Simulation summary

formula, symmetry, theory, result
Sr3P2 (strontium phosphide), "I-42d, #122", r²SCAN+rVV10 shifted to the HSE06 gap, refractive index in the long-wavelength limit 2.84; high-frequency dielectric constant 8.09; real refractive index (589 nm) 2.93; long-wavelength birefringence 0.087; Δn(589 nm) 0.101; direct optical absorption onset E_onset at 1 μm⁻¹ 0.69 eV
lanthanum molybdenum nitride La3Mo2N6, "I4/mmm, #139", r²SCAN, "real dielectric function ε1(633 nm) 4.0; optical dielectric constant (imaginary part, 633 nm) 3.2"
La3Cr2C6, P63/m, r²SCAN, volume 15 Å³/atom
Sr2FeMoO6 (SFMO), "C2/m, #12", HSE, magnitude of the largest Fe magnetic moment within atomic spheres 3.99 Bohr magnetons; magnitude of the largest Mo magnetic moment within atomic spheres 0.43 Bohr magnetons
CaYAu2, P4/mmm, r²SCAN, shear modulus G 25.9 GPa; Young's modulus 68.8 GPa; Poisson's ratio (μ) 0.33; crystal density 9.27 g/cm^3; bulk modulus (K) 66.9 GPa; universal anisotropic index 0.03
Ca2BiTaO6, R-3, r²SCAN, me* (DOS) 1.0 m0; 300 K effective density of conduction-band states NC 2.5e+19 cm⁻³; ΔE to next CB 0.88 eV; hole mass 0.68 m0; density of states effective mass of holes 0.87 m0; effective DOS Nv (T = 300 K) 2e+19 cm⁻³
Y6BiSb3Se2, "C2/m, #12", r²SCAN+rVV10, single-crystal elastic constant C46 -10.0 GPa
lanthanum copper fluoride LaCuF6, "R-3, #148", r²SCAN, La 5d orbital occupancy per atom 0.8; centre of gravity of the occupied La 5d states with respect to the top of the valence band -2.25 eV; La 4f orbital occupancy per atom 0.2; centre of gravity of the occupied La 4f states with respect to the top of the valence band -1.43 eV; Cu 3d orbital occupancy per atom 8.6; centre of gravity of the occupied Cu 3d states with respect to the top of the valence band -3.03 eV
Ca-Ir-Pd compound Ca4IrPd, "C2/c, #15", r²SCAN, "plasma energy 2.70 eV; r.m.s. Fermi speed 4.34 ×10⁵ m/s; resistivity–mean free path product (ρλ) 31.0 ×10⁻¹⁶ Ω m²; minimum unscreened plasma frequency 2.12 eV; ωp,max 3.52 eV; best-axis ρλ 19.9 ×10⁻¹⁶ Ω m²"
Mg-Zn-Ga compound MgZn3Ga, "P21/m, #11", r²SCAN, Bader partial charge averaged over Mg sites 1.56 e; Bader partial charge averaged over Zn sites -0.29 e; Bader partial charge averaged over Ga sites -0.68 e
Pb2Br3F, C2/m, r²SCAN+rVV10, main component Vzz of the EFG tensor at F -0.64 ×10²¹ V/m²; η of the EFG at F 0.76
barium chromium oxide BaCr10O15, "Cmce, #64", r²SCAN+U, magnetic moment 0.0 Bohr magnetons per atom
lanthanum tin bismuth telluride La6SnBi2Te3, "C2/m, #12", r²SCAN+rVV10, Te 5s contribution to N(EF) in states per eV per Te atom 0.003; Te 5p contribution to N(EF) in states per eV per Te atom 0.055
CoPd4Pt4, I4/mmm, r²SCAN, electronic DOS at the Fermi energy 0.94 per eV per atom
barium platinum selenide Ba2PtSe, "R-3m, #166", r²SCAN+rVV10, formation energy per atom -1.5 eV atom⁻¹
Ti2PS, "R3m, #160", r²SCAN, Ti 3d orbital occupancy per atom 3.0; centroid of the occupied Ti 3d PDOS (EF = 0) -2.90 eV; P 3p orbital occupancy per atom 3.8; centroid of the occupied P 3p PDOS (EF = 0) -4.46 eV; S 3p orbital occupancy per atom 4.7; centroid of the occupied S 3p PDOS (EF = 0) -5.35 eV